Ti3B4 (Immm): theory against experiment

Density: calculated: GGA-PBEsol 4.66 g/cm³; GGA-PBE 4.55 g/cm³; r²SCAN 4.58 g/cm³ | experiment: 4.558 g/cm³ (X-ray density)